Simulation summary

copper metasilicate (Pmma, No. 51), Ti_Cu defect, 1 in every 6 substituted by r2SCAN+D3(BJ) (remark: not the ground state; doubtful: the moment doesn't fit the electron count, so bands are partly filled on this k-mesh) → net spin magnetic moment per cell 4.876 μ_B, maximum local spin moment 0.701 μ_B
nickel metavanadate (Amm2, No. 38), Sn_V defect (7-fold site), 1 in every 8 substituted by DFT (PBEsol) (remark: doubtful: the moment doesn't fit the electron count, so bands are partly filled on this k-mesh) → net spin magnetic moment per cell 6.378 μ_B, maximum local spin moment 1.452 μ_B
In2Ga3P5 (I-4m2, No. 119), Va_Ga (q = 0) defect (site 2 of 2), 30 atoms per supercell by r2SCAN+rVV10 (remark: doubtful: the moment doesn't fit the electron count, so bands are partly filled on this k-mesh) → net spin magnetic moment per cell 2.717 μ_B, maximum local spin moment 0.320 μ_B
Cs2NaGaF6 (R-3m), Sr substituting for Cs (19-fold site), 1 in 8 by DFT (PBEsol) → net spin magnetic moment per cell 1 μ_B
CaPS3, C substituting for P in a sheet, 1 in 6 by r2SCAN meta-GGA → net spin magnetic moment per cell 1 μ_B
In6GaP4As3 (P1, No. 1), Ga_P (q = 0) defect (site 1 of 4), 28 atoms per supercell by r2SCAN meta-GGA (remark: doubtful) → net spin magnetic moment per cell 0.405 μ_B, maximum local spin moment 0.049 μ_B
PbBiO2F (P21/m), neutral F vacancy, 30-atom cell by optB86b-vdW (remark: doubtful) → net spin magnetic moment per cell 0.332 μ_B, maximum local spin moment 0.031 μ_B
MgBi2O6 (P42/mnm), N substituting for O (site 1 of 2), 1 in 24 by r2SCAN meta-GGA → net spin magnetic moment per cell 1 μ_B, maximum local spin moment 0.862 μ_B
Ba6S5Te (C2/m), neutral Ba vacancy (site 2 of 2), 36-atom cell by DFT (PBEsol) (remark: doubtful: the moment doesn't fit the electron count, so bands are partly filled on this k-mesh) → net spin magnetic moment per cell 1.707 μ_B, maximum local spin moment 0.378 μ_B
GaAl3As2P2 (Pm, No. 6), Va_Ga (q = 0) defect, 32 atoms per supercell by PBEsol+D3(BJ) (remark: doubtful: the moment doesn't fit the electron count, so bands are partly filled on this k-mesh) → net spin magnetic moment per cell 1.886 μ_B, maximum local spin moment 0.329 μ_B
RbLi2YCl6 (R-3, No. 148), Cl_i (q = 0) defect, 40 atoms per supercell by DFT (PBEsol) → net spin magnetic moment per cell 1 μ_B, maximum local spin moment 0.437 μ_B
2H-YCuO2 (P63/mmc), Pb substituting for Y, 1 in 8 by DFT (PBEsol) (remark: doubtful) → net spin magnetic moment per cell 0.099 μ_B, maximum local spin moment 0.012 μ_B
powellite (calcium molybdate), Co_Ca defect, 25% Co doping by BLYP → net spin magnetic moment per cell 3 μ_B, maximum local spin moment 2.476 μ_B
NaNiAsO4 (P-1, No. 2), O_i (q = 0) defect, 42 atoms per supercell by DFT-LDA → net spin magnetic moment per cell 12 μ_B, maximum local spin moment 1.546 μ_B
In4Ga3P6As (Imm2), neutral In vacancy (site 2 of 4), 28-atom cell by HLE16 (remark: doubtful) → net spin magnetic moment per cell 2.973 μ_B
orthorhombic barium orthosilicate (Pnma, No. 62), Ga_Si defect, 1 in every 4 substituted by r2SCAN meta-GGA → net spin magnetic moment per cell 1 μ_B, maximum local spin moment 0.325 μ_B
arsenic telluride, Cl_Te defect (3-fold site) in a sheet, 16.7% Cl doping by HSE06 hybrid DFT (remark: doubtful) → net spin magnetic moment per cell 0.000 μ_B, maximum local spin moment 0.000 μ_B
pyrochlore calcium pyroniobate, Fe_Nb defect, 1 in every 8 substituted by GAM (remark: doubtful: the moment doesn't fit the electron count, so bands are partly filled on this k-mesh) → net spin magnetic moment per cell 3.335 μ_B, maximum local spin moment 2.736 μ_B
silicon disulfide (P21/c, No. 14), In_Si defect, 6.25% In doping by rVV10 → net spin magnetic moment per cell 1 μ_B, maximum local spin moment 0.143 μ_B
Sn3PtS7Te (R3m, No. 160), Nb_Pt defect, 1 in every 4 substituted by HSE06 hybrid DFT → net spin magnetic moment per cell 1 μ_B, maximum local spin moment 0.591 μ_B
Na3MoO3F3 (R3, No. 146), Va_F (q = 0) defect, 30 atoms per supercell by DFT-LDA → net spin magnetic moment per cell 0.945 μ_B, maximum local spin moment 0.555 μ_B
Cs2NaTlF6 (Fm-3m, No. 225), O_F defect, 16.7% O doping by DFT (PBEsol) → net spin magnetic moment per cell 1 μ_B, maximum local spin moment 0.894 μ_B
magnesium indium oxide (Imma, No. 74), Ag_Mg defect, 1 in every 4 substituted by r2SCAN+D4 → net spin magnetic moment per cell 1 μ_B, maximum local spin moment 0.452 μ_B
Rb4IrO4 (C2/m), neutral O vacancy, 36-atom cell by r2SCAN meta-GGA → net spin magnetic moment per cell 8 μ_B, maximum local spin moment 1.325 μ_B
SrTa4O11 (P6322, No. 182), Hf_Ta defect (site 2 of 2), 1 in every 8 substituted by r2SCAN meta-GGA → net spin magnetic moment per cell 1 μ_B, maximum local spin moment 0.411 μ_B
SnTiO3 (P-1), Bi substituting for Sn, 1 in 6 by LDA+U → net spin magnetic moment per cell 1.002 μ_B, maximum local spin moment 0.833 μ_B
B-vanadium pentoxide, Ir_V defect, 1 in every 8 substituted by r2SCAN+rVV10 → net spin magnetic moment per cell 2 μ_B, maximum local spin moment 0.777 μ_B
MgLa2O4 (Cmce, No. 64), Cu_Mg defect, 1 in every 4 substituted by r2SCAN meta-GGA → net spin magnetic moment per cell 1 μ_B, maximum local spin moment 0.666 μ_B
KHgC3N3S3 (P21/m, No. 11), B_C defect (site 3 of 3), 1 in every 12 substituted by DFT-LDA (remark: doubtful) → net spin magnetic moment per cell 0.000 μ_B, maximum local spin moment 0.000 μ_B
Hf2Zr2VS10 (C2/m), Ti substituting for Zr, 1 in 4 by TASK → net spin magnetic moment per cell 2 μ_B, maximum local spin moment 1.381 μ_B
ZnWO4 (P2/c), Re substituting for W, 1 in 4 by r2SCAN meta-GGA → net spin magnetic moment per cell 1 μ_B
dicalcium aluminate (Ima2, No. 46), Pd_Ca defect, 25% Pd doping by MVS → net spin magnetic moment per cell 1.999 μ_B, maximum local spin moment 1.443 μ_B